Calculated properties

| formula | space group | case | functional | remark | result | measured |
|---|---|---|---|---|---|---|
| La16Al13 | P-62m, No. 189 | - | DFT (PBEsol) | - | magnetic moment 0.00 μB per atom | - |
| YPt2B | P6222 | - | DFT (r2SCAN) | - | density 12.49 g/cm³; energy above competing phases -84 meV/atom; cohesive energy 6.50 eV/atom; states at Fermi level 0.20 per eV per atom | - |
| LiSr4B3N6 | Im-3m, No. 229 | - | diffusion Monte Carlo on cohesion (with LDA's fixed nodes, against r2SCAN) | - | correction by diffusion Monte Carlo to the cohesive energy -0.08 eV per atom | - |
| Fe4Ni5 | I4/mmm, No. 139 | - | DFT (r2SCAN) | - | magnetic moment 1.64 μB per atom | - |
| SmVSb3 | Pbcm | u: 4.9, double counting: fixed, bands: r2scan, kelvin: 600 | r2SCAN+DMFT at 600 K with U = 4.9 eV and a fixed double counting, paramagnetic | 4f levels left out; 4f moments left out | paramagnet's gap by DMFT 0.0 eV; paramagnet's largest lasting local moment along one axis by DMFT 0.71 μB; largest instantaneous local moment along one axis by DMFT 2.04 μB | - |
| Ti2Mn | I4/mmm | - | DFT (r2SCAN) | - | volume 14.7 Å³ per atom | - |
| Dy3Co3Cu | Cmcm, No. 63 | - | DFT (r2SCAN) | - | shear modulus 34 GPa; Young's modulus 90 GPa | - |
| K3OCl | Pnma, No. 62 | - | DFT (r2SCAN) | - | bulk modulus 23 GPa | - |
| half-Heusler TiNiSb | - | (100) slab | DFT (r2SCAN) | - | surface energy 1.37 J/m² | - |
| Sm4Co3Ga16 | P4/mmm, No. 123 | - | DFT (r2SCAN) | 4f moments left out | magnetic moment 0.00 μB per atom | - |
| PdIn2 | Fm-3m, No. 225 | - | DFT (r2SCAN) | - | relative energy of the rutile form 180 meV per atom | - |
| Ga2O3 | Cc, No. 9 | - | hybrid DFT (HSE06) | - | theoretical band gap 3.88 eV | Ga2O3 (C2/m): band gap 4.8 eV |